DFT results

Pt1 Si2 Ti1 (Pmn2<sub>1</sub>, orthorhombic) was studied in DFT-LDA, where its electronic density of states near the Fermi level (within about 0.4 eV) equals 0.432 states/eV per atom.